Calculated properties

reaction [WO4]²⁻ + H2O2 ⇌ [WO3(O2)]²⁻ + H2O in aqueous solution, ligand, in any protonation state: peroxide
functional: r²SCAN-D4/SMD//B3LYP-D4 with no outer waters
remark: not checked against measurements, and ωB97M-V/SMD's mean absolute error on binding constants is 8.1 log units
log K at 25 °C: 4.3

orthorhombic ScPtGe (Pnma, orthorhombic), at the r2SCAN equilibrium geometry, lattice constants ordered b < a < c
functional: PBEsol + Boltzmann transport with a constant relaxation time
remark: the same calculation in r2SCAN missed its lab check on Hall coefficients for a constant mean free path; so anisotropic that a polycrystal's value can lie far from the mean
ordinary Hall coefficient R_0 at 295 K in a weak field parallel to a (negative for electron-like carriers): 7.08 ×10⁻¹⁰ m³/C
ordinary Hall coefficient for B ∥ b and ω_cτ ≪ 1 at 295 K (R_H < 0 for electrons): 1.65 ×10⁻¹⁰ m³/C
ordinary part of the weak-field Hall coefficient at 295 K for H//c (R_H < 0 if electron-like): 2.86 ×10⁻¹⁰ m³/C
ordinary ⟨R_H⟩ (295 K, B → 0, orientation average): 3.86 ×10⁻¹⁰ m³/C

copper–osmium neutral-atom pair in isolation, spin-polarized (unrestricted), lowest state found
functional: scalar-relativistic r²SCAN
expectation value of S² at a separation of 0.8 Å: 3.76
expectation value of S² at a separation of 0.9 Å: 3.76
expectation value of S² at a separation of 1 Å: 3.76
expectation value of S² at a separation of 1.1 Å: 3.76
expectation value of S² at a separation of 1.2 Å: 0.78
expectation value of S² at a separation of 1.3 Å: 0.77

SiCl3CH2SiCl2 + Cl channel of gas-phase CH2(SiCl3)2 dissociation, parent molecule: bis(trichlorosilyl)methane
functional: r²SCAN-D4//ωB97X-D3(BJ)
remark: not checked against measurements
BDE(0 K): 4.64 eV

Mn adatom on Ag(111)
functional: DFT (PBEsol)
remark: the same calculation in r2SCAN+rVV10 missed its lab check on barriers
adatom migration barrier for hopping in the most favourable direction: 0.055 eV

Cu2O(100) slab with 5.6 bridge-bonded OH per nm² (native Cu oxide model), reaction RuCpEt(CO)2 → Ru(C5H5)Et(CO)* + CO (RuCpEt(CO)2 = dicarbonyl(cyclopentadienyl)(ethyl)ruthenium), surface cell area 1.43 nm², p = 10 Pa
functional: transition-state theory on r²SCAN+rVV10
remark: this method missed its lab check on sticking probabilities; a lower path may exist; with estimated vibrations
log10 of the net rate per site in s⁻¹ at 150 °C, ignoring competing reactions: -13.2
log10 of the net rate per site in s⁻¹ at 250 °C, ignoring competing reactions: -11.1
log10 of the net rate per site in s⁻¹ at 350 °C, ignoring competing reactions: -9.6
log10 of the net rate per site in s⁻¹ at 450 °C, ignoring competing reactions: -8.5

α-quartz SiO2(0001) with 9.7 geminal silanols per nm², surface O atom (bonded to Si; accepting an H bond from N, accepting an H bond from O; 0.1 Å below the adsorbate-free surface's top heavy atom) beside reacted Sn(NMe2)4 (turned into C8H26N4Sn (with H2 from the slab, on O)), coverage 0.70 per nm²
functional: r²SCAN ΔSCF on r²SCAN+rVV10 geometries
remark: its lab check passed, but had no case like this; other products may be lower
BE(O 1s) relative to E_vac of the surface prior to adsorption (single-line experimental calibration): 535.60 eV
O 1s relative binding energy (substrate line set to zero): -2.40 eV
O 1s CLS in the initial-state approximation, relative to the substrate peak: -1.96 eV
O 1s final-state shift vs. the substrate line: -0.44 eV

amorphous Al2O3 with 7.2 OH/nm², reaction [C6H6N]* + WCl5 → Cl* + [C6H6N]WCl4 at a full inhibitor layer of aniline (bound by aniline + OH* → C6H6N* + H2O; 4.5 per nm²), less one molecule per cell,, surface cell area 1.11 nm², p = 10 Pa
functional: transition-state theory on HSE06-D3(BJ)//r²SCAN+rVV10
remark: not checked against measurements; its electronic state is in doubt; one patch of a glass that a learned potential made; the slab has a lower form; with estimated vibrations
log10 of the net rate per site in s⁻¹ at 250 °C, ignoring competing reactions: -1.4
log10 of the net rate per site in s⁻¹ at 400 °C, ignoring competing reactions: -1.6
log10 of the net rate per site in s⁻¹ at 550 °C, ignoring competing reactions: -1.7

hydroxylated m-ZrO2(-111) with 2.3 terminal OH, 2.3 bridging OH and 2.3 H2O per nm², surface O atom (bonded to 4 Zr; 3.2 Å below the surface's top heavy atom; one of 6 alike)
functional: r²SCAN+rVV10
O-Zr bond length (min): 2.13 Å
length of the longest oxygen–zirconium bond: 2.22 Å

aqueous [Zn(NH2OH)2(H2O)4]²⁺, octahedral, singlet, ligand bound by 1 O on N and 1 amine N, protonated at O on N and amine N; ligand, in any protonation state: hydroxylamine
functional: B3LYP-D4/C-PCM with no outer waters
remark: a structure keeps a stray imaginary mode
largest harmonic wavenumber: 3825 cm-1

amorphous HfO2 with 6.7 OH/nm², reaction O-H* + Ru(EtCp)2 → O-Ru(EtCp)* + EtCpH (Ru(EtCp)2 = bis(ethylcyclopentadienyl)ruthenium) at a full inhibitor layer of acetic acid (bound by AcOH + OH* → C2H3O2* + H2O; 6.7 per nm²), less one molecule per cell,, surface cell area 1.19 nm², p = 10 Pa
functional: transition-state theory on ωB97M-V//r²SCAN+rVV10
remark: not checked against measurements; a surface atom is drawn up, over an unknown barrier; an unconfirmed saddle; one patch of a glass that a learned potential made; with estimated vibrations
Arrhenius activation energy of the reaction from the adsorbed state at 250 °C: 2.88 eV
log10 of the rate constant from the adsorbed state in s⁻¹ at 250 °C: -15.3
log10 of the reactive uptake coefficient at 250 °C: -27.2

Mo(111) with adsorbed Al(CH3)3Br
functional: rev-vdW-DF2
remark: some starts fell apart, so it may be short-lived
shortest Br–Mo bond length between adsorbate and surface: 2.64 Å
shortest C–Mo bond length between adsorbate and surface: 2.49 Å
shortest H–Mo bond length between adsorbate and surface: 2.09 Å
r(Al–Br) within the adsorbate: 2.55 Å
longest Al–C bond in the adsorbed species: 2.02 Å

H-covered Si(001)-2×1, reaction GeH3(g) + H* → GeH4(g) (abstraction by a radical) at a surface Si atom, 2.36 nm² cell
functional: r²SCAN+rVV10
remark: its k-points omit Γ, so the gap may be too wide
E_LUMO − E_vac of the slab after reaction, with any gaseous byproduct removed: -3.89 eV

Ir(111) with adsorbed CH2CNC
functional: r²SCAN+rVV10//rev-vdW-DF2
remark: the same calculation in rev-vdW-DF2 missed its lab check
ΔE_form with CH4, NH3 and H2 gases as the energy reference: 4.45 eV

monoclinic ordered Sc0.125Al0.875N (Cm, monoclinic), P at an interstitial site, chemically ordered alloy, growth conditions giving the lowest formation energy, Δμ(P) = -0.12 eV with respect to elemental P
functional: r²SCAN with HSE06 band edges
remark: a lower state may be missing; the guest may have taken a host atom's site; an unsure finite-size correction; the host itself is unstable; the chemical potentials are unsure; not checked against measurements
formation energy at the VBM for charge state +5: -3.87 eV

InGaZnO4 in the amorphous state, O atom (neighbours Ga at 1.95 Å (which has 5 O), Zn at 2.01 Å (5 O), Zn at 2.06 Å (3 O), Zn at 2.07 Å (4 O), In at 2.42 Å (6 O); 2.46 Å from the defect) at an O vacancy holding two H (charge +1; as two H on metals; the missing O was bonded to 1 Ga and 3 Zn; nearest metals Zn at 1.8 Å, Zn at 1.9 Å, Zn at 2.6 Å, Ga at 3.1 Å and In at 3.4 Å)
functional: DFT (r2SCAN)
remark: a learned potential made the glass; the structure isn't a minimum in HSE06; this form is never the stable one in HSE06
atomic s spin population ρ_s in the PAW sphere: 0.004 electrons
α minus β p-electron population in the atom's PAW sphere: 0.107 electrons